Simulation summary

HSE (33% exact exchange) with PBEsol spin-orbit shift run on zinc-doped GaAs containing 50 mol% GaSb, with a dopant concentration of 10^19.3 cm⁻³, grown at 550 °C and anion share 0.3 finished: acceptor level = 0.0171 eV
VASP (PBEsol) run on +0.6%-strained SiC with phosphorus doping of 3×10¹³ cm⁻³ finished: binding energy = 44.0 meV, rms radius = 2.98 nm, freeze-out temperature = 54.4 K
DFT (r2SCAN) run on Sn3Nb5Ge (space group P6_3/mcm, hexagonal) finished: energy of formation = -0.24 eV/atom
DFT (r2SCAN) run on TlRh2Si (space group Pmmn, orthorhombic) finished: net moment = 0.00 μB/atom
r2SCAN+rVV10 run on InMgIO6 (space group P4_2nm, tetragonal) finished: net moment = 0.00 μB/atom
r2SCAN+rVV10 run on Th6Ac3C7 (space group P-3m1, trigonal) finished: volume = 22.9 Å³/atom
r2SCAN+rVV10, against HSE06's band edges run on RbPbBr3 (space group Pnma), interstitial H finished: defect's donor level, below the conduction-band bottom = 1.47 eV, defect's acceptor level, above the valence-band top = 1.40 eV, defect's deepest level, from the nearer band edge = 1.40 eV
DFT-PBEsol run on Fe2SmB2 (space group Fddd, orthorhombic) (remark: 4f moments left out) finished: net moment = 0.00 μB/atom
PBE against the same structure run on Te2I (ditellurium iodide) (space group P4/nmm, tetragonal), compare: structure finished: energy in PBE above the lower structure in its try's report = 63 meV per atom
r2SCAN+rVV10 run on RuCaK2H6 (space group Fm-3m, cubic), (1 1 0) surface plane finished: surface energy = 0.96 J/m2
DFT-PBE run on Ru4LaCsP4 (space group P4/mmm, tetragonal) finished: energy of formation = -0.86 eV/atom
RPBE against the same structure run on Th2N2Te (space group P-3m1, trigonal), compare: structure finished: energy in RPBE above the lower structure in its try's report = 76 meV per atom
DFT (r2SCAN) run on ThYN2 (space group R-3m, rhombohedral), (10-14) surface plane finished: surface energy = 1.15 J/m2
DFT (r2SCAN) run on As in Si(001) under −1.2% strain exposed to Al at Δμ_Al = −0.425 eV finished: surface energy = 1.41 J/m², clearing potential = -0.506 eV, distance to a phase boundary = 0.081 eV, segregation energy = -1.41 eV
DFT (r2SCAN) run on Pt5ZnP (space group P4/mmm), (001) surface, another cut finished: surface energy = 1.57 J/m2
r2SCAN+rVV10 run on Sc2O2S (scandium oxysulfide) (space group P-3m1, trigonal), (01-11) surface plane finished: ionization energy = 5.55 eV